Simulation summary

[PBE+SOC] zinc silicon diarsenide [No. 123]: density of states within about 0.2 eV of the Fermi level = 0.439 states/eV per atom
[DFT (PBEsol)] iron dibromide, isolated sheet, fixed FeCl2 cell: density of states within about 0.2 eV of the Fermi level = 0.782 states/eV per atom, spin polarisation near the Fermi level = -100 %, largest spin moment on one atom = 3.465 μB
[PW91] CoAgInSb [No. 31], fixed CoAgAlSb cell: density of states within about 0.2 eV of the Fermi level = 0.530 states/eV per atom
[vdW-DF-cx] HfV [Pm-3m] (remark: not the ground state): density of states within about 0.2 eV of the Fermi level = 1.539 states/eV per atom, mean Fermi velocity = 3.125 10⁵ m/s, spin polarisation near the Fermi level = -20.60 %, largest spin moment on one atom = 1.576 μB
[DFT (LDA)] lithium metagallate [No. 99] (remark: doubtful): density of states within about 0.2 eV of the Fermi level = 0.037 states/eV per atom
[DFT (PBEsol)] A15 Zr3Sn [No. 223]: density of states within about 0.2 eV of the Fermi level = 1.384 states/eV per atom
[DFT (PBE)] BaFe2P2 [No. 139], (100) plane strained biaxially by -1%: density of states within about 0.2 eV of the Fermi level = 0.503 states/eV per atom
[DFT (PBE)] Heusler FeCo2In [No. 225] (remark: doubtful): density of states within about 0.2 eV of the Fermi level = 0.396 states/eV per atom, spin polarisation near the Fermi level = 6.18 %